cubic wolfram (W) (Im-3m, cubic), Sc impurity; optB86b-vdW on r2SCAN geometries (remark: the same calculation in r2SCAN missed its lab check on differences between solutes); equilibrium activation enthalpy of vacancy-assisted diffusion, with its most stable site as the zero of energy 4.99 eV
hexagonal zirconium (Zr) (P6<sub>3</sub>/mmc, hexagonal), Nb impurity; PBEsol on r2SCAN geometries (remark: the same calculation in r2SCAN missed its lab check on differences between solutes); equilibrium activation enthalpy of vacancy-assisted diffusion, with its most stable site as the zero of energy 2.71 eV
hexagonal hafnium metal (Hf) (P6<sub>3</sub>/mmc, hexagonal), Ag impurity; optB86b-vdW on r2SCAN geometries (remark: the same calculation in r2SCAN missed its lab check on differences between solutes); equilibrium activation enthalpy of vacancy-assisted diffusion, with its most stable site as the zero of energy 3.12 eV